DFT results

Crystal & Space group & System & Method & Remark & Result \\
\hline
Cu & Fm-3m & Mo-O pair (Mo on Cu's site and interstitial O), 108-site supercell, 1.90 Å apart, sharing 3 host neighbours, O beside 3 Cu & r2SCAN meta-GGA & not checked against measurements & binding energy (positive if they attract) 0.410 eV \\
monoclinic P21/c ZrO$_2$ co-doped with Y (12.5%) and Mo (6.25%) on the cation sublattice & - & unstressed, disorder represented by a single Zr$_{26}$Y$_4$Mo$_2$O$_{64}$ quasirandom cell & r2SCAN meta-GGA & not checked against measurements & mean optical permittivity 4.96 \\